Calculated properties

We ran RPBE//rev-vdW-DF2 on CHOH(ads) on C₆H₆-precovered Mo(110) with a C₆H₆ areal density of 1.7 × 10^14 cm⁻² (1.75 nm² of surface per periodic cell) (remark: the same calculation in rev-vdW-DF2 missed its lab check on clean surfaces; an adsorbed state may be short-lived; the clean surface's cell may differ in width) and found that its change in adsorption energy from the clean surface (positive if weaker) is 0.17 eV.